Compound & System & Method & Remark & Binding energy (positive if bound) relative to interstitial F 6.4 Å into the amorphous SiO2 (Fermi level at the CBM of Si) [eV] \\
\hline
Si dangling bond (backed by three O) with added F near the interface of SiO2 on Si(001) (model 4) & 3.3 Å into the amorphous SiO2 from interface 1 & r2SCAN & one site in one model; the site was built around H, so may be tight; a lower structure may be missing; not checked against measurements & 3.67 \\